Q: What does r2SCAN+D3(BJ) give for Al3InSe4 (Cm) (remark: doubtful)?
A: The mean electron effective mass is 0.43 electron masses.

Task: estimate the HSE06 result for MgS2Se2Zn3 (Pm).
Answer: mean electron effective mass 0.18 electron masses

Q: What does v2-sregTM give for NaCN (Pnma)?
A: The mean electron effective mass is 1.85 electron masses.

Task: estimate the PBEsol result for GdO6Sc2Y (Pmn21) (remark: doubtful).
Answer: mean electron effective mass 6.50 electron masses

Task: estimate the mTASK result for Al5As3PSb (Cm) (remark: doubtful).
Answer: mean electron effective mass 0.31 electron masses

Q: What does r2SCAN give for BaCaMgMoO6 (F-43m)?
A: The mean electron effective mass is 1.12 electron masses.

Task: estimate the PBEsol result for As4GeMg2Si (I-4) (remark: doubtful).
Answer: mean electron effective mass 0.11 electron masses

Task: estimate the r2SCAN+D3(BJ) result for Br2LuS2Sc (Pmm2).
Answer: mean electron effective mass 1.70 electron masses

Q: What does LDA give for KSnBr3 (potassium tin tribromide) (Cmcm)?
A: The mean electron effective mass is 0.40 electron masses.

Task: estimate the LDA result for Al2BaGa2O7 (P63/m).
Answer: mean electron effective mass 0.37 electron masses

Task: estimate the r2SCAN+rVV10 result for GeO (germanous oxide) (Pca21).
Answer: mean electron effective mass 0.87 electron masses

Task: estimate the PBEsol result for Ta3NbSn2O12 (P1) (remark: doubtful).
Answer: mean electron effective mass 1.90 electron masses

Task: estimate the optB88-vdW result for Cd3Se3TeZn (Cm).
Answer: mean electron effective mass 0.06 electron masses

Task: estimate the r2SCAN+rVV10 result for Pt2S10Sn3 (C2/m).
Answer: mean electron effective mass 0.71 electron masses

Q: What does r2SCAN give for an isolated sheet of AlGa3In4S6Se2?
A: The mean electron effective mass is 0.26 electron masses.

Task: estimate the r2SCAN result for Cd6OS5 (R3).
Answer: mean electron effective mass 0.14 electron masses

Task: estimate the revTPSS result for CdPb2Se4Sn (R3m).
Answer: mean electron effective mass 0.14 electron masses

Q: What does PBEsol give for BeS2Se2Zn3 (Cmm2)?
A: The mean electron effective mass is 0.19 electron masses.

Task: estimate the HSE12s result for MgAgP (F-43m).
Answer: mean electron effective mass 0.08 electron masses

Q: What does PBEsol give for B3N6NaPb2Sr2 (Fmmm)?
A: The mean electron effective mass is 0.49 electron masses.

Q: What does PBEsol give for BiBrCa4Te2 (I4/mmm) (remark: doubtful)?
A: The mean electron effective mass is 0.35 electron masses.

Q: What does MS-B86bl give for CdCl4S2Sn2Zn (C2/m)?
A: The mean electron effective mass is 0.74 electron masses.

Task: estimate the rVV10 result for BrClO6Tl2 (R3m).
Answer: mean electron effective mass 0.93 electron masses

Task: estimate the r2SCAN-L result for B4NP3 (Imm2).
Answer: mean electron effective mass 0.41 electron masses